Formula  System  Method  Remark  Result
gaseous Ru(EtCp)(dmpd)  name: (2,4-dimethylpentadienyl)(ethylcyclopentadienyl)ruthenium (DER)  ωB97X-D3(BJ)  -  Ru Hirshfeld charge 0.34 e; q_Hirshfeld(EtCp) -0.11 e; Hirshfeld charge on the 2,4-dimethylpentadienyl ligand -0.24 e
gaseous Ru(Me-amd)(CO)  name: carbonyl(N,N'-dimethylacetamidinato)ruthenium  ωB97X-D3(BJ)  -  Ru Hirshfeld charge 0.34 e; Hirshfeld charge on the N,N'-dimethylacetamidinato ligand -0.14 e; net Hirshfeld charge on coordinated CO -0.19 e; Hirshfeld ρ_s(Ru) 1.00; Hirshfeld spin population on the N,N'-dimethylacetamidinato ligand 0.02; Hirshfeld ρ_s(CO ligand) -0.02
gaseous RuF(OH)⁺  quartet, cation of: fluoro(hydroxo)ruthenium  ωB97X-D3(BJ)  a ground state's spin is unsure  Ru Hirshfeld charge 1.09 e; F Hirshfeld charge -0.15 e; Hirshfeld charge on the hydroxyl group 0.06 e; Hirshfeld ρ_s(Ru) 2.56; Hirshfeld ρ_s(F) 0.20; Hirshfeld spin population on the hydroxo ligand 0.24
gaseous RuFCl2  name: dichlorofluororuthenium  ωB97X-D3(BJ)  -  Ru Hirshfeld charge 0.60 e; F Hirshfeld charge -0.27 e; lowest Cl Hirshfeld atomic charge -0.20 e; most positive chlorine Hirshfeld atomic charge -0.14 e; Hirshfeld ρ_s(Ru) 2.39; Hirshfeld ρ_s(F) 0.19
gaseous RuF6⁻  quartet, anion of: ruthenium hexafluoride  ωB97X-D3(BJ)  -  Ru Hirshfeld charge 0.85 e; charge on each fluorine atom by Hirshfeld partitioning -0.31 e; Hirshfeld ρ_s(Ru) 2.22; Hirshfeld ρ_s per F atom 0.13
gaseous RuClBr⁺  quartet, cation of: bromochlororuthenium  ωB97X-D3(BJ)  -  Ru Hirshfeld charge 0.79 e; Cl Hirshfeld charge 0.06 e; Br Hirshfeld charge 0.15 e; Hirshfeld ρ_s(Ru) 2.44; Hirshfeld ρ_s(Cl) 0.28; Hirshfeld ρ_s(Br) 0.28
gaseous Ru(CO)(PH3)⁺  doublet, cation of: carbonyl(phosphine)ruthenium  ωB97X-D3(BJ)  -  Ru Hirshfeld charge 0.55 e; net Hirshfeld charge on coordinated CO 0.04 e; Hirshfeld (stockholder) charge on the phosphane ligand 0.41 e; Hirshfeld ρ_s(Ru) 0.99; Hirshfeld ρ_s(CO ligand) 0.00; Hirshfeld spin population of the coordinated phosphine 0.01
gaseous Ru(CO)2(CNMe)⁺  doublet, cation of: dicarbonyl(methyl isocyanide)ruthenium  ωB97X-D3(BJ)  -  Ru Hirshfeld charge 0.52 e; lowest net charge of one carbonyl ligand from Hirshfeld population analysis 0.07 e; most positive Hirshfeld fragment charge of any coordinated CO 0.11 e; Hirshfeld charge on the methyl isocyanide ligand 0.31 e; Hirshfeld ρ_s(Ru) 0.98; min. Hirshfeld spin on one CO ligand 0.00
gaseous RuFCl2⁺  triplet, cation of: dichlorofluororuthenium  ωB97X-D3(BJ)  a ground state's spin is unsure  Ru Hirshfeld charge 0.79 e; F Hirshfeld charge -0.09 e; charge on each chlorine atom by Hirshfeld partitioning 0.15 e; Hirshfeld ρ_s(Ru) 1.53; Hirshfeld ρ_s(F) 0.12; Hirshfeld ρ_s per Cl atom 0.17
gaseous Ru(CO)3(NMe3)  name: tricarbonyl(trimethylamine)ruthenium  ωB97X-D3(BJ)  -  Ru Hirshfeld charge 0.14 e; lowest net charge of one carbonyl ligand from Hirshfeld population analysis -0.14 e; most positive Hirshfeld fragment charge of any coordinated CO -0.10 e; Hirshfeld charge on the trimethylamine ligand 0.24 e
gaseous Ru(CO)(CNMe)⁻  doublet, anion of: carbonyl(methyl isocyanide)ruthenium  ωB97X-D3(BJ)  -  Ru Hirshfeld charge -0.15 e; net Hirshfeld charge on coordinated CO -0.42 e; Hirshfeld charge on the methyl isocyanide ligand -0.43 e; Hirshfeld ρ_s(Ru) 0.62; Hirshfeld ρ_s(CO ligand) 0.17; Hirshfeld spin population on the methyl isocyanide ligand 0.21
gaseous Ru(EtCp)Me(CO)2⁻  doublet, anion of: dicarbonyl(ethylcyclopentadienyl)(methyl)ruthenium  ωB97X-D3(BJ)  -  Ru Hirshfeld charge 0.30 e; q_Hirshfeld(EtCp) -0.42 e; Hirshfeld charge of the methyl ligand -0.26 e; lowest net charge of one carbonyl ligand from Hirshfeld population analysis -0.37 e; most positive Hirshfeld fragment charge of any coordinated CO -0.25 e; Hirshfeld ρ_s(Ru) 0.33
gaseous RuH2(CO)⁺  doublet, rearranged, cation of: carbonyldihydridoruthenium  ωB97X-D3(BJ)  a ground state's spin is unsure  Ru Hirshfeld charge 0.73 e; charge on each hydrogen atom by Hirshfeld partitioning 0.07 e; Hirshfeld ρ_s(Ru) 0.98; Hirshfeld ρ_s per H atom 0.01
gaseous Ru(acac)(cod)  name: (acetylacetonato)(1,5-cyclooctadiene)ruthenium  ωB97X-D3(BJ)  -  Ru Hirshfeld charge 0.45 e; net Hirshfeld charge on the acetylacetonato ligand -0.26 e; Hirshfeld charge on the 1,5-cyclooctadiene ligand -0.19 e; Hirshfeld ρ_s(Ru) 0.96; Hirshfeld spin population on the acetylacetonato ligand 0.02; Hirshfeld spin population on the 1,5-cyclooctadiene ligand 0.02
gaseous Ru(CO)2(PF3)⁻  doublet, anion of: dicarbonyl(trifluorophosphine)ruthenium  ωB97X-D3(BJ)  -  Ru Hirshfeld charge -0.05 e; Hirshfeld partial charge on each coordinated CO -0.33 e; q_Hirshfeld(PF3) -0.29 e; Hirshfeld ρ_s(Ru) 0.62; spin population of each coordinated CO from Hirshfeld analysis 0.14; Hirshfeld spin population on the trifluorophosphine ligand 0.11
gaseous Ru(allyl)I⁺  doublet, cation of: (allyl)iodoruthenium  ωB97X-D3(BJ)  a ground state's spin is unsure  Ru Hirshfeld charge 0.61 e; sum of Hirshfeld atomic charges over the allyl ligand 0.28 e; I Hirshfeld charge 0.11 e; Hirshfeld ρ_s(Ru) 0.92; Hirshfeld spin population on the allyl ligand -0.02; Hirshfeld ρ_s(I) 0.11
gaseous RuCp(CO)  name: carbonyl(cyclopentadienyl)ruthenium  ωB97X-D3(BJ)  -  Ru Hirshfeld charge 0.27 e; Hirshfeld (stockholder) charge of coordinated cyclopentadienyl -0.11 e; net Hirshfeld charge on coordinated CO -0.16 e; Hirshfeld ρ_s(Ru) 0.74; Cp spin population (Hirshfeld) 0.14; Hirshfeld ρ_s(CO ligand) 0.12
gaseous Ru(allyl)I(CO)⁻  doublet, anion of: (allyl)(carbonyl)iodoruthenium  ωB97X-D3(BJ)  -  Ru Hirshfeld charge 0.20 e; sum of Hirshfeld atomic charges over the allyl ligand -0.41 e; I Hirshfeld charge -0.50 e; net Hirshfeld charge on coordinated CO -0.29 e; Hirshfeld ρ_s(Ru) 0.99; Hirshfeld spin population on the allyl ligand 0.03
gaseous Ru(PhEt)(dmbd)  name: (2,3-dimethylbutadiene)(ethylbenzene)ruthenium  ωB97X-D3(BJ)  -  Ru Hirshfeld charge 0.32 e; Hirshfeld charge on the ethylbenzene ligand -0.02 e; Hirshfeld charge on the 2,3-dimethylbutadiene ligand -0.30 e
gaseous RuCl3⁺  triplet, cation of: ruthenium trichloride  ωB97X-D3(BJ)  -  Ru Hirshfeld charge 0.63 e; charge on each chlorine atom by Hirshfeld partitioning 0.12 e; Hirshfeld ρ_s(Ru) 1.51; Hirshfeld ρ_s per Cl atom 0.17
gaseous RuCpCl(CO)⁻  doublet, anion of: carbonylchloro(cyclopentadienyl)ruthenium  ωB97X-D3(BJ)  -  Ru Hirshfeld charge 0.20 e; Hirshfeld (stockholder) charge of coordinated cyclopentadienyl -0.42 e; Cl Hirshfeld charge -0.47 e; net Hirshfeld charge on coordinated CO -0.31 e; Hirshfeld ρ_s(Ru) 0.76; Cp spin population (Hirshfeld) 0.12
gaseous RuCp⁺  singlet, cation of: (cyclopentadienyl)ruthenium  ωB97X-D3(BJ)  -  Ru Hirshfeld charge 0.68 e; Hirshfeld (stockholder) charge of coordinated cyclopentadienyl 0.33 e
gaseous RuH(PF3)4⁻  singlet, anion of: hydridotetrakis(trifluorophosphine)ruthenium  ωB97X-D3(BJ)  -  Ru Hirshfeld charge -0.13 e; H Hirshfeld charge -0.08 e; least positive Hirshfeld charge on one trifluorophosphine ligand -0.21 e; most positive Hirshfeld charge on one trifluorophosphine ligand -0.15 e
gaseous Ru(OMe)2⁻  quartet, anion of: dimethoxoruthenium  ωB97X-D3(BJ)  -  Ru Hirshfeld charge 0.00 e; net Hirshfeld charge per methoxo group -0.50 e; Hirshfeld ρ_s(Ru) 2.70; Hirshfeld spin population on each methoxy ligand 0.15